Computed values

Q: What does PBEsol ΔSCF on r2SCAN+rVV10 geometries give for a surface Mo atom (bonded to 10 Mo, and to 3 C of the adsorbate; level with the adsorbate-free surface's top heavy atom) beside the adsorbed product of the step aniline → NHPh* + H* (aniline dissociates at a bond to H) on adsorbate-free Mo(110) (at a coverage of 0.89/nm²) (remark: its lab check passed, but had no case like this; the product may have lower forms)?
A: The Mo 3d5/2 core-electron binding energy (CEBE) from E_F on a scale anchored to one measured line is 227.69 eV and the Mo 3d5/2 BE shift from the substrate signal is -0.21 eV.